Calculated properties

| formula | space group | system | functional | result |
|---|---|---|---|---|
| Mg3Ti4N7 | R3 | double counting: following, bands: r2scan, kelvin: 600, wavelength: 5000 | r2SCAN+DMFT at 600 K with no U on the anions | paramagnetic gap from the DMFT optics calculation 0.0 eV; DMFT-calculated reflectivity R at λ = 5000 nm 89 %; DMFT absorption coefficient at 5000 nm 26.8 per μm; DMFT optical spectral weight below 0.5 eV relative to band theory 93 %; share of incident solar energy absorbed by a flat surface in DMFT 70 %; DMFT-calculated visible light transmission (VLT) through a 10 nm metal layer 62 % |
| Sc4NbN5 | I4/m | double counting: following, bands: r2scan, kelvin: 600, wavelength: 633 | r2SCAN+DMFT at 600 K with no U on the anions | paramagnetic gap from the DMFT optics calculation 0.0 eV; DMFT-calculated reflectivity R at λ = 633 nm 29 %; DMFT absorption coefficient at 633 nm 27.7 per μm; DMFT optical spectral weight below 0.5 eV relative to band theory 97 %; solar absorptivity of the planar metal surface from dynamical mean-field theory 51 %; DMFT-calculated visible light transmission (VLT) through a 10 nm layer 72 % |
| LiMn3Te4 | Pm-3m | double counting: following, bands: r2scan, kelvin: 600, wavelength: 5000 | r2SCAN+DMFT at 600 K with no U on the anions | paramagnetic gap from the DMFT optics calculation 0.0 eV; DMFT-calculated reflectivity R at λ = 5000 nm 77 %; DMFT absorption coefficient at 5000 nm 18.7 per μm; DMFT optical spectral weight below 0.5 eV relative to band theory 44 %; solar absorptivity of the planar metal surface from dynamical mean-field theory 72 %; DMFT-calculated visible light transmission (VLT) through a 10 nm metal layer 68 % |
| NiFe2Al2Te3 | P-3m1 | double counting: fixed, bands: r2scan, kelvin: 600, wavelength: 5000 | r2SCAN+DMFT at 600 K with no U on the anions and a fixed double counting | paramagnetic gap from the DMFT optics calculation 0.0 eV; DMFT-calculated reflectivity R at λ = 5000 nm 70 %; DMFT absorption coefficient at 5000 nm 16.1 per μm; DMFT optical spectral weight below 0.5 eV relative to band theory 65 %; share of incident solar energy absorbed by a flat surface in DMFT 65 %; DMFT-calculated visible light transmission (VLT) through a 10 nm metal layer 50 % |
| TaMn | Pm-3m | double counting: fixed, bands: r2scan, kelvin: 600, wavelength: 5000 | r2SCAN+DMFT at 600 K with a fixed double counting | paramagnetic gap from the DMFT optics calculation 0.0 eV; DMFT-calculated reflectivity R at λ = 5000 nm 95 %; DMFT absorption coefficient at 5000 nm 42.9 per μm; DMFT optical spectral weight below 0.5 eV relative to band theory 95 %; share of incident solar energy absorbed by a flat surface in DMFT 42 %; DMFT-calculated visible light transmission (VLT) through a 10 nm metal layer 10 % |
| CsCo2S2 | I4/mmm | double counting: fixed, bands: r2scan, kelvin: 600, wavelength: 5000 | r2SCAN+DMFT at 600 K with no U on the anions and a fixed double counting | paramagnetic gap from the DMFT optics calculation 0.0 eV; DMFT-calculated reflectivity R at λ = 5000 nm 82 %; DMFT absorption coefficient at 5000 nm 21.3 per μm; DMFT optical spectral weight below 0.5 eV relative to band theory 81 %; share of incident solar energy absorbed by a flat surface in DMFT 64 %; DMFT-calculated visible light transmission (VLT) through a 10 nm metal layer 80 % |
| MgHf3Co4Sb4 | P-43m | double counting: fixed, bands: r2scan, kelvin: 600, wavelength: 5000 | r2SCAN+DMFT at 600 K with no U on the anions and a fixed double counting | paramagnetic gap from the DMFT optics calculation 0.0 eV; DMFT-calculated reflectivity R at λ = 5000 nm 85 %; DMFT absorption coefficient at 5000 nm 22.6 per μm; DMFT optical spectral weight below 0.5 eV relative to band theory 80 %; share of incident solar energy absorbed by a flat surface in DMFT 59 %; DMFT-calculated visible light transmission (VLT) through a 10 nm metal layer 28 % |
| Fe6Ga2GeAsTe6 | P3m1 | double counting: fixed, bands: r2scan, kelvin: 600, wavelength: 5000 | r2SCAN+DMFT at 600 K with no U on the anions and a fixed double counting | paramagnetic gap from the DMFT optics calculation 0.0 eV; DMFT-calculated reflectivity R at λ = 5000 nm 70 %; DMFT absorption coefficient at 5000 nm 15.5 per μm; DMFT optical spectral weight below 0.5 eV relative to band theory 73 %; share of incident solar energy absorbed by a flat surface in DMFT 58 %; DMFT-calculated visible light transmission (VLT) through a 10 nm metal layer 41 % |
| Sc4TaN5 | C2/m | double counting: following, bands: r2scan, kelvin: 600, wavelength: 633 | r2SCAN+DMFT at 600 K with no U on the anions | paramagnetic gap from the DMFT optics calculation 0.0 eV; DMFT-calculated reflectivity R at λ = 633 nm 58 %; DMFT absorption coefficient at 633 nm 34.0 per μm; DMFT optical spectral weight below 0.5 eV relative to band theory 101 %; solar absorptivity of the planar metal surface from dynamical mean-field theory 43 %; DMFT-calculated visible light transmission (VLT) through a 10 nm layer 84 % |
| Cs5Co9ZnAs10 | I-4 | double counting: fixed, bands: r2scan, kelvin: 600, wavelength: 5000 | r2SCAN+DMFT at 600 K with no U on the anions and a fixed double counting | paramagnetic gap from the DMFT optics calculation 0.0 eV; DMFT-calculated reflectivity R at λ = 5000 nm 73 %; DMFT absorption coefficient at 5000 nm 23.6 per μm; DMFT optical spectral weight below 0.5 eV relative to band theory 99 %; share of incident solar energy absorbed by a flat surface in DMFT 59 %; DMFT-calculated visible light transmission (VLT) through a 10 nm metal layer 55 % |
| Ta2V4O9 | P-3c1 | u: 3.9, double counting: following, bands: r2scan, kelvin: 600, wavelength: 633 | r2SCAN+DMFT at 600 K with U = 3.9 eV and no U on the anions | paramagnetic gap from the DMFT optics calculation 1.3 eV; DMFT-calculated reflectivity R at λ = 633 nm 22 %; DMFT absorption coefficient at 633 nm 10.4 per μm; photon energy at α = 5 × 10⁴ cm⁻¹ for an insulator in DMFT 1.6 eV; DMFT-calculated solar absorptivity of the insulator at a film thickness of 200 nm 57 % |
| Ni2O3 | R-3 | double counting: following, bands: r2scan, kelvin: 600, wavelength: 633 | r2SCAN+DMFT at 600 K with a U on the anions | paramagnetic gap from the DMFT optics calculation 1.2 eV; DMFT-calculated reflectivity R at λ = 633 nm 31 %; DMFT absorption coefficient at 633 nm 30.0 per μm; photon energy at α = 5 × 10⁴ cm⁻¹ for an insulator in DMFT 1.2 eV; DMFT-calculated solar absorptivity of the insulator at a film thickness of 200 nm 73 % |
| Ni11GaGe6O24 | P-3m1 | u: 6.0, double counting: following, bands: r2scan, kelvin: 600, wavelength: 5000 | r2SCAN+DMFT at 600 K with U = 6 eV and no U on the anions | paramagnetic gap from the DMFT optics calculation 0.0 eV; DMFT-calculated reflectivity R at λ = 5000 nm 67 %; DMFT absorption coefficient at 5000 nm 13.4 per μm; DMFT optical spectral weight below 0.5 eV relative to band theory 15 %; solar absorptivity of the planar metal surface from dynamical mean-field theory 85 %; DMFT-calculated visible light transmission (VLT) through a 10 nm metal layer 92 % |